DFT results

Ga$_2$AlAs$_3$ (P-3m1, trigonal)
functional: WC
density of states within about 0.2 eV of the Fermi level: 0.500 states/eV per atom

eta-AuSn$_4$ (Ccce, orthorhombic), -0.8% biaxial strain parallel to (010)
functional: r²SCAN+SOC
density of states within about 0.2 eV of the Fermi level: 0.406 states/eV per atom
energy relative to the unstrained cell: 0.931 meV/atom
mean in-plane stress, positive in tension: -0.838 GPa

TaTi$_2$SiC$_4$ (P3m1, trigonal), -1.6% axial strain in the [0001] direction
functional: OFR2
density of states within about 0.2 eV of the Fermi level: 0.264 states/eV per atom
energy relative to the unstrained cell: 2.202 meV/atom
uniaxial stress, positive in tension: -3.204 GPa

HfMoSi$_2$C$_4$ (P3m1, trigonal), +2% biaxial strain parallel to (0001)
functional: HSE03
remark: doubtful: the average over energy may be far from the value at the Fermi level itself, and can even change the other way
density of states within about 0.2 eV of the Fermi level: 0.275 states/eV per atom